First-principles data

According to LDA, tetragonal hydrogen bromide (HBr) (I4mm) has an energy relative to the Cmc21 phase of 85.85 meV atom⁻¹.

According to r²SCAN+rVV10, monoclinic Al2W3Nb2Ta (C2) has a DOS near EF (about ±0.2 eV) of 0.948 states/eV per atom.

At the HSE06 level, tetragonal NiCs2Cl5 (P4/mmm) shows a magnetization M of 0.00 μB/atom.

According to r²SCAN+D3(BJ), LiScO2 (R-3m) has a ΔHf of -3.11 eV/atom.